r2SCAN+rVV10 predicts that trigonal Bi2InLi3 (P-3m1) has a total magnetic moment per atom of 0.00 μB per atom. hybrid DFT (HSE06) gives tetragonal MgAg2SiS4 (I-4) a total magnetic moment per atom of 0.00 μB per atom. DFT (r2SCAN) predicts that tetragonal Sc4Si2N (I4/mmm) (remark: the magnetic order is undecided) has a total magnetic moment per atom of 0.10 μB per atom. DFT (r2SCAN) gives Sc5SbTe5 (C2/m) a total magnetic moment per atom of 0.00 μB per atom. hybrid DFT (HSE06) predicts that AgCu2NbSe4 (P-42m) has a total magnetic moment per atom of 0.00 μB per atom. DFT (r2SCAN) predicts that tetragonal Pt4Hf (I4/m) has a total magnetic moment per atom of 0.00 μB per atom. r2SCAN+rVV10 predicts that cubic AuLa3Cl3 (I4_132) has a total magnetic moment per atom of 0.00 μB per atom. r2SCAN+rVV10 gives monoclinic AuAg2Br6 (P2_1/c) a total magnetic moment per atom of 0.00 μB per atom. DFT (r2SCAN) gives rhombohedral Ta2HfUC4 (R3m) (remark: the magnetic order is undecided) a total magnetic moment per atom of 0.17 μB per atom. DFT (r2SCAN) predicts that rhombohedral Ti8V15O56P (R3) has a total magnetic moment per atom of 0.00 μB per atom. DFT (r2SCAN) predicts that monoclinic Ga7InGd24O48 (Cm) (remark: the magnetic order is undecided) has a total magnetic moment per atom of 0.00 μB per atom. hybrid DFT (HSE06) gives jeppeite (Ti6K2O13) (C2/m) a total magnetic moment per atom of 0.00 μB per atom. hybrid DFT (HSE06) predicts that Zn27O26Se (F-43m) has a total magnetic moment per atom of 0.00 μB per atom. DFT (r2SCAN) gives tetragonal GaZn2Ta (P4/mmm) a total magnetic moment per atom of 0.00 μB per atom. r2SCAN+U gives triclinic ZrFe8Mn7La8Ca8O48 (P1) a total magnetic moment per atom of 0.76 μB per atom. DFT (r2SCAN) predicts that cubic ZnCo7Si16 (Fm-3m) has a total magnetic moment per atom of 0.00 μB per atom. r2SCAN+rVV10 gives orthorhombic BaSbF5 (Pbcm) a total magnetic moment per atom of 0.00 μB per atom. DFT (r2SCAN) gives tetragonal Al2AsSe (P4/mmm) a total magnetic moment per atom of 0.00 μB per atom. hybrid DFT (HSE06) predicts that tetragonal Fe8CoZn3O16 (P-4m2) has a total magnetic moment per atom of 0.00 μB per atom. r2SCAN+rVV10 gives KLa2Te3 (P-3m1) a total magnetic moment per atom of 0.00 μB per atom. r2SCAN+rVV10 gives trigonal Bi4NaTe7 (P-3m1) a total magnetic moment per atom of 0.00 μB per atom. DFT (r2SCAN) gives Ca3Os4Ge4 (I-43m) a total magnetic moment per atom of 0.00 μB per atom. DFT (r2SCAN) gives orthorhombic VMg2O4Br (Pbcm) a total magnetic moment per atom of 0.00 μB per atom. DFT (r2SCAN) predicts that tetragonal Ta2Ba3O7 (I4/mmm) has a total magnetic moment per atom of 0.00 μB per atom.